Simulation summary

Sc$_{3}$Ru$_{2}$Co, (110) film, thickness ≈ 9 Å, indexed as {110} in the underlying cubic cell, Mg substituted for the outermost Co by PBEsol => workfunction 4.08 eV
CaIr$_{2}$SiGe (space group P4/nmm, #129), (100)-oriented surface, 4.1-Å-thick slab by HSE06 (remark: doubtful) => workfunction 4.03 eV
Ag$_{2}$In (space group Cmcm, #63), (001)-oriented surface, 4.8-Å-thick slab by PBEsol => workfunction 4.41 eV
Au2SnSb (space group R3m), (11-20) surface, 8.3 Å film by HSE06 => workfunction 4.31 eV